Calculated properties

crystal  symmetry  case  functional  remark  result  expt.
Hf3 Lu4 O12(112)  P-1  -  r2SCAN meta-GGA  -  IP 6.30 eV  -
stannite Ag2CdGeSe4  -  -  r2SCAN meta-GGA  -  theoretical density 5.63 g/cc; signed distance to the hull of all other phases (positive above) 9 meV atom⁻¹; cohesion energy 2.97 eV/atom  -
Ag1 Ga1 Mg2 Te4  I-42m  -  r²SCAN+rVV10  -  highest piezoelectric coupling k² for thickness-longitudinal vibration 0.2 %; largest d33 over all crystal orientations 2.6 pC/N; e33,max 0.10 C/m2; max. clamped-film piezoelectric constant e31,f 0.11 C/m2; largest g33 over all crystal orientations 32.8 mV m/N; maximum piezoelectric energy-harvesting FOM (e31,f)²/(ε_0ε_r) 0.2 GPa  -
Ba5 Bi3 O1  Pnma  gap: HSE06, wavelength: 248, period: 100, width: 30, height: 150  r²SCAN+rVV10, with independent particles  -  film refractive index at 248 nm 1.60; thin-film extinction coefficient (k) at λ = 248 nm 1.80  -
Cs2SiSe4  C2/m  -  r²SCAN+rVV10  -  bulk modulus B 17 GPa  -
Al2 Cd1 O4  R-3  -  r²SCAN0, of the electrons alone, at long wavelengths  -  real part of the refractive index 1.647; optical anisotropy Δn 0.024  -
ullmannite-type PdSbS  -  -  Eliashberg theory (on r²SCAN's linear response, with PBEsol's spin-orbit correction)  -  γ (r2SCAN, with SOC correction if any) 2.89 mJ/(mol K²); anisotropic Eliashberg Tc with the r2SCAN functional (incl. SOC correction, if any) 0.0 K; electron-phonon coupling constant 0.26; Tc (isotropic Migdal–Eliashberg) 0.0 K; λ⟨ω²⟩ (r2SCAN, with any SOC correction) 134 meV²; logarithmic average phonon frequency ω_log in r2SCAN, including any spin-orbit correction 18.2 meV  -
Cu3 Nd3 Sb4  I-43d  gap: HSE06, wavelength: 589, thickness: 500  an independent-particle absorption spectrum (r²SCAN, shifted to HSE06's gap)  4f levels left out  theoretical blueshift of the optical absorption onset from the electronic band gap 0.27 eV; optical constant n at 589 nm 5.22; Δn(589 nm) 0.000  -
ordered Cd0.8Zn0.2Te  R3m  -  r²SCAN+rVV10  -  formation energy per atom -0.51 eV/atom  -
antiperovskite Ti3InC  Pm-3m  (111) surface  r2SCAN meta-GGA  -  surface energy σ 2.42 J/m²  -
alpha-Nb2C  Pnma  -  isotropic Eliashberg theory in r²SCAN  -  Tc (isotropic Migdal–Eliashberg) 0.0 K  -
Gd2WO6  P212121  -  r²SCAN+U  without LO-TO splitting  highest optical phonon frequency at Γ 834 cm^-1  -
Ba1 O3 Zn2  Immm  gap: HSE06, wavelength: 589, thickness: 500  r²SCAN with independent particles and HSE06's gap, where absorption reaches 1 per μm  by direct transitions alone, 0.60 eV above the indirect gap  E(α = 1 μm⁻¹) 3.76 eV  -
O5 Sc2 Sr2  Ima2  -  HSE06 hybrid DFT  -  theoretical E_gap 4.75 eV  -
Al1 C3 Hf4  P63/mmc  -  r2SCAN meta-GGA  -  magnetic moment 0.00 μB/atom  -
Al1 Cu8  I4/mmm  -  r2SCAN meta-GGA  -  average volume per atom 11.7 Å3/atom  -
Bi1 O4 Zr1  P-1  -  r2SCAN meta-GGA  -  theoretical density 7.60 g/cc; signed distance to the hull of all other phases (positive above) 44 meV atom⁻¹; cohesion energy 5.60 eV/atom  -
Al4 As4 Cd1 Se1  R3m  -  r²SCAN+rVV10  -  magnetic moment 0.00 μB/atom  -
Ca3 Pb1 S4  R-3m  -  r2SCAN meta-GGA  -  electronic part of the relative permittivity at the r²SCAN level 5.66  -
Hg1 O4 Y2  Fd-3m  -  r²SCANh, of the electrons alone, at long wavelengths  -  optical anisotropy Δn 0.000; real part of the refractive index 2.063  -
wurtzite InP  P63mc  (10-10) surface  r2SCAN meta-GGA  -  IP 5.35 eV  InP (F-43m): ionisation energy = 5.85 eV
As3 Ge1 Hf2  P-4m2  wavelength: 633, thickness: 10  r²SCAN, from the optical spectrum  -  plasma frequency of the conduction electrons 4.17 eV  -
CrV2Te4  Cm  -  r²SCAN+rVV10  -  average volume per atom 24.3 Å3/atom  -
Ge2 O1 Sc2 Sr2  I4/mmm  -  r2SCAN meta-GGA  -  modulus of rigidity 49 GPa; E-modulus 115 GPa  -
O4 Sn1 Sr2(110)  P42/ncm  -  r2SCAN meta-GGA  -  surface energy σ 1.09 J/m²  -
Mg2In2Se5  P-3m1  wavelength: 670, thickness: 2000, diameter: 20, bias: 3, gap: HSE06, bands: semilocal, shift: 0.38  AMSET (on r²SCAN's bands)  with an input set by hand  photodiode electron mobility μn 205.8 cm²/(V s); hole mobility in the photodiode 11.5 cm²/(V s)  -
Au4 Pd1 Sr1(11-20)  P-6m2  -  r2SCAN meta-GGA  -  surface energy σ 0.98 J/m²  -
VO2(M)  -  -  Boltzmann equation in r²SCAN+U  -  relative contribution of phonon coherences to the lattice thermal conductivity at 300 K (BTE, r2SCAN+U) 19.00 %; mode-averaged phonon linewidth normalized by frequency at 300 K in r2SCAN with a Hubbard U correction 4.3 %  -
Gd3 In1 O6  R-3  -  HSE06 hybrid DFT  -  theoretical E_gap 5.02 eV  -
ZrGeTe4  Cmc21  wavelength: 2000, thickness: 2000, diameter: 20, bias: 3, gap: HSE06, bands: semilocal  a photodiode's simulation (drift-diffusion, with HSE06's gap and AMSET on r²SCAN's bands)  for evenly absorbed light, since the calculation absorbs none  photodiode 3 dB bandwidth 5.32 GHz; saturation current density J_sat 1163.1 A/cm²  -
Ba2BiSb2  Immm  gap: HSE06, wavelength: 365, period: 100, width: 30, height: 300  Meep, on r²SCAN+rVV10  -  wire-grid extinction ratio (ER) at λ = 365 nm 54.4 dB; transmission of the wire grid at 365 nm 47 %  -
As2 Na1 Sn2  R-3m  -  r²SCAN, from the Fermi surface  -  average plasma frequency 2.68 eV  -